{"compound": "Ti₃GeO₈", "space_group": "Imm2, #44", "method": "DFT-LDA", "atomic volume [Å³ per atom]": 11}